Calculations on Ba1 I1 S1 (Immm, #71) with DFT-HSE06 yield a calculated minimum direct band gap of 3.366 eV.

With DFT-PBEsol, we obtain for the Pd-Pt-Ag compound Pd5PtAg2 (Immm, #71) a calculated bandgap energy of 0.0 eV.